Hg2Mg2S3Se (space group P3m1)
functional: HLE17
mh* (harmonic average over directions): 0.450 m_0

ZrSnSe4 (zirconium tin selenide) (space group C2/m)
functional: optB86b-vdW
density of states within about 0.2 eV of the Fermi energy: 0.264 states/eV per atom

Rb2ZnCl2Br2 (space group I4/mmm)
functional: DFT (PBEsol)
E_form: -1.59 eV per atom

intermetallic Ti3In3Al2 (space group P-62m)
functional: DFT (r2SCAN)
mean atomic volume: 18.5 Å3/atom

InGa4P2As3 (space group R3m), at 3 GPa
functional: hybrid DFT (HSE06)
remark: without LO-TO splitting
highest Γ-point phonon frequency: 394 cm⁻¹

Hg2SnGeAs4 (space group I-42m)
functional: AM05
density of states within about 0.2 eV of the Fermi energy: 0.143 states/eV per atom

MoPt2Zn (space group P4/mmm)
functional: DFT (PBEsol)
bulk modulus B: 239 GPa

C15 Cr2Zr (space group Fd-3m)
functional: DFT (PBEsol)
E_form: -0.04 eV per atom